Computed values

At the DFT-LDA level, SrYS2 in R-3m (compare: mixture) shows a DFT-LDA bandgap Eg of 0.00 eV.